| Crystal | Space group | System | Functional | Density of states within about 0.4 eV of the Fermi level [states/eV per atom] |
|---|---|---|---|---|
| Mg6RhIn2 | P31m | point defect v(In)^{0}, 54-atom cell | HSE06 | 0.322 |
| PdAl6Ge2 | P31m | point defect v(Al)^{0} (12-fold site), 27-atom cell | optB88-vdW | 0.279 |
| TaAu2Cu | P4/mmm | neutral Au-on-Ta antisite, 32-atom cell | r²SCAN+rVV10 | 0.519 |
| Ta2Nb9 | C2/m | - | HSEsol | 1.187 |